DFT results

HSE06 hybrid DFT run on hexagonal Fe2Ga2S5 in P6_3/mmc, sheet, 1-layer slab (remark: not the ground state; doubtful) finished: electron affinity (EA) = 3.58 eV
DFT (PBEsol) run on Ca5Cu2In in Fmmm, neutral Ca vacancy (9-fold site), 32-atom cell, from the pure elements finished: E_f = 1.77 eV
DFT (PBEsol) run on monoclinic ordered Rb0.2Na0.8I in C2/m (remark: without LO-TO splitting) finished: maximum zone-center phonon frequency (no LO-TO splitting) = 153 1/cm
DFT (PBEsol) run on tetragonal CoNi8 in I4/mmm, substitutional Li impurity at the Ni site (Li_Ni) (next to 1 Co and 11 Ni), 1 out of 24 finished: density of states N(E) averaged over approximately EF ± 0.4 eV = 1.347 states/eV per atom, degree of spin polarisation around EF = -64.52 %, M_tot per cell = 18.71 μB, highest spin magnetic moment among all atomic sites = 1.805 μB
DFT (PBEsol) run on monoclinic AsIrTe(001) in P2_1/c, 15.5 Å thick finished: γ_surf = 1.04 J/m²
HSE06 hybrid DFT run on orthorhombic MgGeN2 in Pna21, Cd substituting for Mg, 12.5% Cd finished: a = 5.508 Å, unit cell dimension b = 6.633 Å, c-axis lattice parameter = 5.198 Å, ⟨d⟩ from the doped site to its 4 NNs = 2.220 Å, per-atom volume change ΔV/V0 = 1.477 %
r2SCAN meta-GGA run on trigonal BaHInSn in P3m1, substitutional Si impurity at the In site (Si_In), 1 out of 9 (remark: doubtful) finished: ΔE_sub = 0.94 eV
DFT (PBEsol) run on orthorhombic Ba3CaSeTe3 in Amm2 (remark: doubtful) finished: me* = 0.36 mₑ
HSE06 hybrid DFT run on tetragonal AuCu2(001) in I4_1/amd, 17.2 Å thick finished: calculated E_gap = 0.00 eV
MS-PBEl run on clinopyroxene GeMgO3, substitutional Mo impurity at the Mg site (Mo_Mg) (site 2 of 2), 8.33% Mo substitution (remark: doubtful: the moment doesn't fit the electron count, so bands are partly filled on this k-mesh) finished: M_tot per cell = 3.001 μB, highest spin magnetic moment among all atomic sites = 2.516 μB
r²SCAN+rVV10 run on Ni7B3 in P63mc, neutral C interstitial, 40-atom cell finished: density of states N(E) averaged over approximately EF ± 0.4 eV = 0.504 states/eV per atom
DFT (PBEsol) run on orthorhombic CoPTe(010) in Pca2_1, 11.6 Å thick finished: electron affinity (EA) = 4.56 eV
r2SCAN meta-GGA run on tetragonal FePt9Zr2 in P4/mmm, neutral antisite Fe on the Pt sublattice (Fe_Pt) (site 1 of 4), 24 atoms per supercell (remark: not the ground state) finished: density of states N(E) averaged over approximately EF ± 0.4 eV = 0.367 states/eV per atom, degree of spin polarisation around EF = -39.70 %, M_tot per cell = 12.96 μB, highest spin magnetic moment among all atomic sites = 3.575 μB
r2SCAN meta-GGA run on orthorhombic TaTi(100) in Cmmm, 4.6 Å thick finished: E_vac − EF = 4.46 eV
r2SCAN meta-GGA run on beta-MoB2 in R-3m, Sn substituting for Mo, 1 in 8 finished: a = 3.013 Å, c-axis lattice parameter = 21.42 Å, ⟨d⟩ from the doped site to its 10 NNs = 2.488 Å, per-atom volume change ΔV/V0 = 2.624 %
DFT (PBEsol) run on SrPd2InSn, (100) film, about 9 Å thick (on the ordered crystal's own axes), with Si for the outermost Sn finished: mean nearest-neighbour distance = 2.629 Å, thickness t measured between outermost atomic centres = 6.881 Å, dNN between a substituted site and the rest of the film = 2.314 Å